Relaxed structures from a DFT study of Al on Cd's site at the Te core of the Frank partial of interstitial type in CdTe (F-43m)

They can include metastable forms and reference structures, such as a clean host or a free molecule. Learned potentials proposed many of the starting structures, and made any amorphous part.

The defect in the dipole's cell (AlCd311Te312, net moment 1 μB), relaxed in r2SCAN:
624
Lattice="24.1519 -24.6526 0.0031 23.9229 24.6526 -0.1369 0 0 18.5481" pbc="T T T"
Cd 17.044 0.347 -0.05
Cd 41.656 2.28 -0.109
Te 33.54 3.318 -0.062
Cd 35.855 5.045 -0.059
Te 19.879 7.147 -0.053
Te 28.041 7.089 -0.08
Cd 22.596 8.014 -0.063
Cd 30.717 8.103 -0.104
Cd 14.672 8.76 -0.05
Te 22.681 10.87 -0.088
Cd 25.371 11.797 -0.101
Cd 17.398 12.19 -0.07
Te 27.936 -15.627 -0.033
Cd 30.63 -14.773 -0.022
Te 14.684 -12.536 0.004
Te 30.631 -11.953 -0.025
Te 22.634 -11.825 -0.029
Cd 17.252 -11.27 -0.015
Cd 33.401 -11.344 -0.027
Cd 25.306 -10.851 -0.03
Te 9.515 -9.494 0.002
Te 33.355 -8.49 -0.026
Te 17.36 -8.423 -0.012
Cd 12.054 -8.143 0.003
Te 25.337 -8.011 -0.031
Cd 36.133 -7.943 -0.013
Cd 19.933 -7.165 -0.025
Cd 28.042 -7.11 -0.028
Te 12.208 -5.311 0.007
Te 36.082 -5.064 0.028
Te 19.959 -4.303 -0.023
Te 28.098 -4.259 -0.025
Cd 30.839 -3.426 -0.016
Cd 22.635 -3.304 -0.026
Te 30.852 -0.539 0.013
Te 22.606 -0.447 -0.03
Cd 33.58 0.352 -0.009
Cd 25.328 0.461 -0.019
Te 17.003 3.341 -0.001
Te 25.302 3.314 -0.042
Cd 28.025 4.23 -0.047
Cd 19.726 4.262 -0.032
Te 11.837 8.529 0.034
Te 14.622 11.642 -0.037
Cd 11.834 5.738 0.173
Cd 37.739 1.982 1.093
Cd 40.502 -1.371 2.008
Te 43.125 -2.34 2.115
Cd 13.697 -1.028 2.072
Te 8.019 1.548 2.063
Cd 45.498 2.392 2.132
Cd 24.153 23.226 2.139
Te 40.238 -5.803 2.185
Cd 42.988 -5.146 2.169
Te 16.01 -4.703 2.242
Cd 8.079 -1.237 2.205
Te 40.356 1.413 2.205
Cd 5.336 2.423 2.214
Te 12.841 4.114 2.217
Te 37.398 4.52 2.24
Cd 15.624 4.581 2.248
Cd 39.961 5.763 2.153
Te 32.101 7.184 2.214
Cd 26.666 8.016 2.239
Cd 34.558 8.679 2.163
Te 26.729 10.869 2.216
Te 18.636 11.076 2.247
Te 34.688 11.528 2.187
Cd 21.363 11.863 2.228
Cd 29.393 11.892 2.197
Te 21.406 14.702 2.202
Te 29.458 14.752 2.183
Cd 24.094 15.599 2.192
Cd 16.08 16.033 2.221
Cd 32.034 15.983 2.167
Te 24.104 18.435 2.166
Cd 26.752 19.41 2.177
Te 24.211 -23.258 2.279
Te 21.394 -19.445 2.291
Te 29.205 -19.426 2.277
Cd 24.015 -18.417 2.288
Te 16.011 -16.073 2.31
Te 31.929 -15.758 2.288
Te 23.965 -15.594 2.289
Cd 18.608 -14.909 2.297
Cd 26.628 -14.64 2.279
Te 34.683 -12.346 2.319
Te 18.656 -12.076 2.301
Cd 13.287 -11.751 2.32
Te 26.636 -11.809 2.288
Cd 21.266 -10.928 2.291
Cd 29.339 -10.937 2.291
Te 37.423 -9.043 2.299
Te 13.418 -8.909 2.342
Te 21.309 -8.08 2.29
Te 29.361 -8.101 2.292
Cd 15.947 -7.559 2.278
Cd 32.113 -7.364 2.29
Cd 23.98 -7.081 2.29
Te 8.21 -5.827 2.28
Cd 10.8 -4.583 2.338
Te 32.136 -4.494 2.302
Te 24.022 -4.231 2.287
Cd 18.556 -3.388 2.293
Cd 26.73 -3.316 2.295
Te 2.879 -2.403 2.299
Te 18.483 -0.504 2.284
Te 26.74 -0.461 2.297
Cd 29.467 0.437 2.327
Cd 21.189 0.478 2.281
Te 21.153 3.338 2.286
Te 29.431 3.302 2.274
Cd 23.891 4.225 2.278
Cd 32.131 4.279 2.252
Cd 7.721 6.084 2.251
Te 23.963 7.079 2.257
Te 15.827 7.504 2.271
Cd 18.576 8.214 2.256
Cd 13.339 12.741 2.28
Cd 34.919 -3.822 2.364
Te 10.88 -1.746 2.417
Te 34.884 -0.882 2.355
Cd 10.545 9.48 2.368
Cd 37.068 0.021 3.999
Te 39.056 -2.044 4.335
Cd 44.409 -1.418 4.438
Cd 11.782 5.481 4.422
Cd 38.911 -4.83 4.503
Te 6.839 -2.246 4.542
Te 3.995 1.445 4.509
Te 44.299 1.39 4.462
Te 41.393 5.075 4.479
Te 35.96 7.915 4.481
Cd 30.717 8.109 4.531
Cd 38.49 9.272 4.489
Te 22.674 10.864 4.546
Te 30.761 10.986 4.517
Cd 25.366 11.793 4.532
Cd 33.288 12.338 4.497
Te 25.423 14.64 4.508
Te 17.367 14.996 4.539
Cd 28.083 15.632 4.502
Cd 20.11 15.702 4.52
Te 20.129 18.523 4.486
Te 28.103 18.477 4.482
Cd 22.809 19.414 4.488
Te 22.891 22.244 4.457
Cd 25.498 -22.231 4.556
Te 25.303 -19.409 4.599
Cd 20.081 -18.525 4.616
Cd 27.939 -18.432 4.598
Te 20.01 -15.713 4.616
Te 27.926 -15.614 4.601
Cd 30.618 -14.771 4.587
Cd 22.639 -14.653 4.611
Te 14.693 -12.537 4.627
Te 30.63 -11.949 4.609
Te 22.635 -11.822 4.612
Cd 33.392 -11.311 4.636
Cd 17.25 -11.246 4.61
Cd 25.306 -10.851 4.608
Te 9.49 -9.467 4.632
Te 33.355 -8.466 4.618
Te 17.342 -8.397 4.597
Te 25.34 -8.01 4.61
Cd 36.137 -7.941 4.623
Cd 19.929 -7.176 4.607
Cd 28.045 -7.109 4.613
Cd 6.786 -5.078 4.599
Te 19.965 -4.314 4.594
Te 28.097 -4.258 4.616
Cd 14.683 -3.935 4.62
Cd 30.839 -3.428 4.619
Cd 22.638 -3.305 4.602
Cd 4.158 -1.368 4.606
Te 22.613 -0.449 4.593
Cd 17.103 0.431 4.617
Cd 33.575 0.355 4.632
Cd 25.334 0.46 4.61
Cd 41.644 2.276 4.556
Cd 8.97 2.367 4.574
Te 25.305 3.313 4.597
Te 33.542 3.321 4.574
Te 16.955 3.374 4.584
Cd 28.028 4.232 4.591
Cd 19.712 4.257 4.597
Cd 35.852 5.057 4.579
Te 8.97 5.169 4.603
Te 19.854 7.14 4.582
Te 28.043 7.091 4.558
Cd 22.579 8.009 4.571
Te 11.837 8.322 4.63
Cd 14.646 8.734 4.577
Te 14.594 11.605 4.601
Cd 17.372 12.16 4.561
Cd 12.024 -8.121 4.664
Te 12.128 -5.284 4.723
Te 36.086 -5.06 4.667
Te 14.579 -1.077 4.667
Te 30.849 -0.54 4.652
Te 11.72 1.787 4.943
Cd 11.555 -1.069 5.05
Cd 37.722 1.991 5.669
Cd 40.503 -1.374 6.648
Te 40.232 -5.808 6.82
Cd 42.981 -5.15 6.806
Te 43.125 -2.343 6.755
Te 7.679 1.393 6.841
Te 40.315 1.407 6.848
Cd 45.571 2.385 6.761
Cd 39.953 5.769 6.789
Te 32.101 7.185 6.849
Cd 34.555 8.687 6.799
Te 34.678 11.535 6.815
Cd 29.387 11.885 6.835
Te 21.407 14.698 6.836
Te 29.445 14.742 6.823
Cd 24.097 15.597 6.826
Cd 32.019 15.972 6.818
Te 24.121 18.434 6.8
Cd 26.773 19.417 6.798
Cd 24.168 23.242 6.764
Te 24.294 -23.239 6.902
Te 21.403 -19.454 6.928
Te 29.211 -19.392 6.926
Cd 24.019 -18.422 6.918
Te 16.005 -16.066 6.946
Te 31.911 -15.71 6.925
Te 23.973 -15.598 6.926
Cd 18.602 -14.898 6.929
Cd 26.633 -14.638 6.927
Te 34.69 -12.4 6.931
Te 18.647 -12.063 6.93
Cd 13.29 -11.777 6.945
Te 26.636 -11.808 6.928
Cd 21.261 -10.925 6.931
Cd 29.339 -10.943 6.93
Te 37.418 -9.052 6.936
Te 21.303 -8.077 6.928
Te 29.366 -8.104 6.93
Cd 15.968 -7.605 6.937
Cd 32.113 -7.346 6.935
Cd 23.975 -7.079 6.926
Te 8.157 -5.846 6.947
Te 16.08 -4.753 6.923
Te 32.143 -4.48 6.94
Te 24.013 -4.228 6.926
Cd 18.597 -3.38 6.912
Cd 26.723 -3.315 6.933
Te 2.892 -2.394 6.911
Te 18.533 -0.502 6.915
Te 26.731 -0.46 6.937
Cd 21.224 0.481 6.913
Cd 5.079 2.456 6.896
Te 21.144 3.341 6.917
Te 29.432 3.301 6.91
Cd 23.884 4.227 6.91
Cd 32.131 4.279 6.888
Te 37.397 4.508 6.87
Cd 7.727 6.151 6.918
Te 23.955 7.079 6.889
Te 15.807 7.498 6.921
Cd 26.66 8.013 6.874
Cd 18.577 8.213 6.902
Cd 10.548 9.404 6.928
Te 26.722 10.865 6.851
Te 18.629 11.072 6.883
Cd 21.36 11.857 6.863
Cd 13.336 12.735 6.925
Cd 16.076 16.027 6.855
Te 13.434 -8.939 6.958
Cd 34.927 -3.807 7
Cd 8.076 -1.418 6.954
Te 34.907 -0.865 6.987
Cd 29.459 0.435 6.965
Cd 15.888 4.546 6.98
Cd 10.694 -4.525 7.06
Te 12.964 4.733 7.118
Te 10.757 -1.758 7.563
Te 12.029 2.141 7.659
Cd 37.072 0.035 8.668
Te 14.532 -0.912 8.824
Cd 9.243 2.51 8.841
Te 39.05 -2.049 8.969
Cd 38.909 -4.835 9.142
Cd 44.426 -1.419 9.071
Te 44.309 1.39 9.069
Te 41.395 5.077 9.108
Te 35.962 7.907 9.11
Cd 38.487 9.275 9.13
Cd 33.288 12.335 9.137
Te 25.413 14.634 9.148
Cd 28.072 15.623 9.14
Te 20.139 18.532 9.119
Te 28.078 18.464 9.127
Cd 22.819 19.421 9.113
Te 22.912 22.25 9.087
Te 25.298 -19.4 9.243
Cd 20.084 -18.522 9.246
Cd 27.935 -18.427 9.248
Te 20.008 -15.711 9.245
Cd 22.638 -14.658 9.244
Te 22.636 -11.826 9.246
Cd 33.397 -11.333 9.24
Cd 25.306 -10.851 9.248
Te 33.355 -8.482 9.245
Te 25.338 -8.011 9.244
Cd 19.932 -7.163 9.247
Cd 28.043 -7.11 9.246
Te 19.956 -4.301 9.249
Te 28.099 -4.259 9.249
Cd 14.66 -3.756 9.154
Cd 22.633 -3.304 9.247
Te 22.603 -0.448 9.246
Cd 17.048 0.334 9.242
Cd 41.655 2.279 9.166
Te 25.301 3.313 9.229
Te 33.541 3.319 9.21
Cd 28.025 4.23 9.225
Cd 19.728 4.255 9.248
Cd 35.854 5.046 9.21
Te 9.047 5.248 9.236
Te 19.854 7.138 9.223
Te 28.042 7.089 9.191
Cd 22.577 8.009 9.206
Cd 30.716 8.106 9.167
Te 22.668 10.863 9.185
Te 30.761 10.983 9.153
Te 14.624 11.638 9.241
Cd 25.36 11.788 9.169
Cd 17.401 12.183 9.207
Te 17.38 15.015 9.175
Cd 20.124 15.712 9.155
Cd 25.469 -22.22 9.256
Te 27.93 -15.611 9.251
Cd 30.625 -14.77 9.266
Te 14.685 -12.535 9.27
Te 30.63 -11.95 9.252
Cd 17.251 -11.265 9.256
Te 9.495 -9.474 9.272
Te 17.357 -8.417 9.255
Cd 12.05 -8.169 9.284
Cd 36.134 -7.943 9.26
Te 12.215 -5.341 9.306
Cd 6.759 -5.098 9.28
Te 36.083 -5.063 9.301
Cd 30.839 -3.425 9.257
Te 6.738 -2.275 9.318
Cd 4.075 -1.377 9.258
Te 30.852 -0.538 9.286
Cd 33.58 0.353 9.263
Cd 25.326 0.46 9.255
Te 3.955 1.437 9.254
Te 16.999 3.331 9.304
Te 11.85 8.528 9.308
Cd 14.686 8.764 9.264
Cd 11.819 5.767 9.628
Cd 37.735 1.984 10.358
Cd 40.5 -1.371 11.275
Cd 42.988 -5.147 11.44
Te 43.122 -2.341 11.378
Cd 13.692 -1.027 11.377
Te 8.123 1.57 11.357
Cd 45.501 2.392 11.403
Cd 39.958 5.763 11.423
Cd 34.559 8.675 11.429
Te 34.688 11.523 11.445
Te 24.103 18.433 11.44
Cd 26.751 19.409 11.438
Cd 24.153 23.225 11.424
Te 24.215 -23.26 11.543
Cd 15.946 -7.549 11.544
Te 40.238 -5.803 11.457
Te 16.004 -4.691 11.501
Cd 8.106 -1.219 11.533
Te 40.35 1.413 11.477
Cd 5.419 2.411 11.461
Te 29.431 3.301 11.546
Cd 32.131 4.277 11.524
Te 37.396 4.52 11.51
Te 5.06 5.212 11.549
Te 23.963 7.078 11.52
Te 32.1 7.181 11.484
Cd 26.665 8.015 11.509
Cd 18.571 8.208 11.547
Te 26.728 10.868 11.485
Te 18.633 11.071 11.525
Cd 21.361 11.859 11.506
Cd 29.392 11.888 11.472
Te 21.404 14.7 11.477
Te 29.455 14.748 11.456
Cd 24.093 15.597 11.465
Cd 16.081 16.034 11.492
Cd 32.033 15.973 11.461
Te 21.396 -19.445 11.567
Cd 24.018 -18.419 11.563
Te 16.008 -16.072 11.581
Te 31.931 -15.764 11.568
Te 23.965 -15.595 11.566
Cd 18.606 -14.91 11.568
Cd 26.626 -14.639 11.57
Te 34.681 -12.327 11.583
Te 18.655 -12.076 11.569
Cd 13.291 -11.767 11.594
Te 26.635 -11.809 11.568
Cd 21.265 -10.928 11.564
Cd 29.338 -10.937 11.57
Te 37.424 -9.041 11.572
Te 13.43 -8.926 11.615
Te 21.309 -8.08 11.561
Te 29.361 -8.1 11.567
Cd 32.112 -7.361 11.564
Cd 23.98 -7.081 11.564
Te 8.21 -5.839 11.589
Cd 10.804 -4.613 11.626
Te 32.137 -4.492 11.575
Te 24.023 -4.231 11.559
Cd 34.919 -3.82 11.637
Cd 18.555 -3.39 11.569
Cd 26.731 -3.316 11.568
Te 2.878 -2.405 11.596
Te 34.885 -0.88 11.627
Te 18.481 -0.506 11.576
Te 26.741 -0.461 11.57
Cd 29.468 0.436 11.601
Cd 21.188 0.476 11.561
Te 21.156 3.337 11.563
Te 12.83 4.055 11.561
Cd 23.894 4.224 11.551
Cd 15.608 4.572 11.565
Cd 7.719 6.077 11.594
Te 15.82 7.496 11.57
Cd 10.541 9.507 11.64
Cd 13.341 12.744 11.564
Te 10.887 -1.779 11.731
Cd 37.069 0.024 13.272
Te 39.055 -2.044 13.604
Cd 44.386 -1.415 13.708
Te 4.005 1.442 13.739
Te 44.291 1.392 13.729
Te 22.865 22.242 13.725
Cd 25.5 -22.231 13.815
Cd 38.91 -4.83 13.775
Cd 41.636 2.278 13.828
Te 33.54 3.32 13.847
Cd 35.851 5.055 13.849
Te 41.388 5.077 13.752
Cd 11.838 5.485 13.792
Te 28.042 7.088 13.828
Te 35.957 7.912 13.751
Cd 22.597 8.014 13.839
Cd 30.718 8.101 13.803
Cd 38.489 9.266 13.764
Te 22.685 10.87 13.819
Te 30.759 10.977 13.79
Cd 25.375 11.8 13.803
Cd 17.372 12.168 13.838
Cd 33.296 12.305 13.766
Te 25.429 14.648 13.781
Te 17.367 15.004 13.812
Cd 28.089 15.644 13.768
Cd 20.11 15.704 13.792
Te 20.124 18.526 13.76
Te 28.107 18.494 13.753
Cd 22.803 19.413 13.758
Te 25.309 -19.411 13.875
Cd 20.076 -18.523 13.887
Cd 27.953 -18.454 13.883
Te 20.006 -15.712 13.889
Te 27.933 -15.633 13.88
Cd 30.623 -14.777 13.871
Cd 22.634 -14.653 13.885
Te 14.693 -12.544 13.905
Te 30.63 -11.955 13.885
Te 22.633 -11.821 13.886
Cd 33.39 -11.309 13.911
Cd 17.249 -11.25 13.878
Cd 25.305 -10.85 13.886
Te 9.507 -9.503 13.904
Te 33.353 -8.465 13.891
Te 17.344 -8.402 13.858
Cd 12.038 -8.148 13.938
Te 25.339 -8.009 13.885
Cd 36.136 -7.939 13.897
Cd 19.931 -7.179 13.88
Cd 28.044 -7.109 13.888
Cd 6.802 -5.089 13.904
Te 36.084 -5.058 13.94
Te 19.97 -4.317 13.865
Te 28.098 -4.258 13.89
Cd 14.703 -3.948 13.898
Cd 30.84 -3.429 13.894
Cd 22.642 -3.305 13.874
Cd 4.134 -1.363 13.9
Te 30.85 -0.541 13.926
Te 22.616 -0.45 13.868
Cd 17.091 0.445 13.904
Cd 33.577 0.354 13.906
Cd 25.336 0.461 13.884
Cd 9.075 2.322 13.899
Te 25.307 3.313 13.87
Te 16.968 3.382 13.875
Cd 28.029 4.23 13.864
Cd 19.716 4.264 13.874
Te 9 5.127 13.902
Te 19.877 7.148 13.858
Te 11.824 8.347 13.879
Cd 14.637 8.732 13.894
Te 14.595 11.612 13.878
Te 12.149 -5.311 14.001
Te 6.877 -2.208 13.976
Te 14.568 -1.097 13.973
Cd 11.538 -1.02 14.343
Te 11.767 1.774 14.521
Cd 37.718 1.992 14.946
Cd 40.492 -1.373 15.923
Te 43.114 -2.341 16.029
Cd 45.56 2.389 16.027
Cd 24.123 23.248 16.031
Te 40.229 -5.805 16.094
Cd 42.978 -5.147 16.081
Te 7.654 1.291 16.132
Te 40.312 1.408 16.123
Te 37.392 4.51 16.145
Cd 39.949 5.769 16.064
Te 32.098 7.18 16.124
Cd 26.664 8.009 16.148
Cd 34.557 8.673 16.075
Te 26.718 10.861 16.125
Te 34.682 11.52 16.092
Cd 21.393 11.886 16.138
Cd 29.383 11.866 16.11
Te 21.419 14.722 16.111
Te 29.421 14.722 16.097
Cd 24.109 15.606 16.1
Cd 32.015 15.866 16.092
Cd 16.074 16.03 16.13
Te 24.115 18.44 16.074
Cd 26.766 19.407 16.07
Te 24.285 -23.236 16.158
Te 21.398 -19.451 16.2
Cd 24.014 -18.421 16.187
Te 16.002 -16.066 16.224
Te 31.92 -15.731 16.198
Te 23.972 -15.597 16.198
Cd 18.598 -14.898 16.203
Cd 26.637 -14.644 16.198
Te 34.686 -12.396 16.203
Te 18.643 -12.063 16.203
Cd 13.291 -11.789 16.224
Te 26.637 -11.813 16.201
Cd 21.258 -10.926 16.205
Cd 29.34 -10.944 16.203
Te 13.441 -8.951 16.24
Te 37.417 -9.047 16.209
Te 21.302 -8.077 16.203
Te 29.366 -8.104 16.204
Cd 15.98 -7.629 16.208
Cd 32.114 -7.35 16.212
Cd 23.974 -7.078 16.201
Te 8.139 -5.951 16.216
Te 16.105 -4.78 16.189
Te 32.143 -4.482 16.215
Te 24.013 -4.228 16.2
Cd 18.608 -3.382 16.185
Cd 26.723 -3.315 16.207
Te 2.845 -2.402 16.172
Al 7.969 -1.325 16.233
Te 18.539 -0.505 16.185
Te 26.732 -0.46 16.211
Cd 29.46 0.434 16.239
Cd 21.227 0.485 16.186
Cd 5.022 2.404 16.157
Te 21.151 3.344 16.191
Te 29.431 3.3 16.185
Cd 23.888 4.228 16.185
Cd 32.131 4.276 16.163
Cd 15.835 4.6 16.242
Te 5.08 5.212 16.194
Cd 7.749 6.129 16.204
Te 23.962 7.08 16.163
Te 15.901 7.567 16.195
Cd 18.636 8.274 16.177
Cd 10.562 9.406 16.197
Te 18.664 11.125 16.157
Cd 13.332 12.74 16.199
Cd 10.643 -4.633 16.297
Cd 34.927 -3.806 16.275
Te 34.909 -0.864 16.264
Te 13.02 4.832 16.307
Te 10.447 -1.853 16.75
Te 11.928 1.868 17.281
Cd 37.071 0.036 17.95
Te 14.551 -0.963 18.071
Cd 9.301 2.387 18.183
Te 39.049 -2.049 18.251
Cd 44.409 -1.416 18.347
Te 44.311 1.393 18.342
Cd 38.908 -4.836 18.418
Cd 14.701 -3.789 18.428
Te 6.741 -2.231 18.41
Te 41.393 5.077 18.382
Te 35.96 7.906 18.392
Cd 38.485 9.273 18.41
Te 30.762 10.979 18.429
Cd 33.297 12.315 18.418
Te 25.422 14.644 18.423
Cd 28.08 15.638 18.421
Cd 20.124 15.716 18.43
Te 20.135 18.536 18.394
Te 28.083 18.485 18.401
Cd 22.815 19.423 18.39
Te 22.894 22.252 18.361
Cd 25.426 -22.215 18.524
Te 25.292 -19.397 18.512
Cd 20.08 -18.52 18.52
Cd 27.938 -18.447 18.502
Te 20.005 -15.708 18.519
Cd 22.637 -14.658 18.515
Cd 6.776 -5.106 18.514
Cd 4.023 -1.369 18.499
Te 3.914 1.437 18.53
Te 9.041 5.166 18.493
Te 17.38 15.023 18.45
